Calculated properties

| Formula | Case | Theory | Remark | O K-edge NEXAFS onset shift referenced to the same atom without the defect [eV] | O K-edge XAS spectral centroid relative to that of the same atom in the absence of the defect [eV] |
|---|---|---|---|---|---|
| non-crystalline Ga-Zn oxide of metal composition Ga:Zn = 1:1 | O atom (of a hydroxyl; neighbours Ga at 1.98 Å (which has 5 O), Zn at 1.98 Å (4 O), Zn at 2.00 Å (4 O); H at 1.019 Å; 1.02 Å from the defect) at interstitial H (charge +1; as a hydroxyl; nearest metals Zn at 2.3 Å, Ga at 2.3 Å, Zn at 2.4 Å, Ga at 2.6 Å and Ga at 2.6 Å) | r2SCAN with a full core hole | such values missed their lab check; a learned potential made the glass | 1.66 | 1.14 |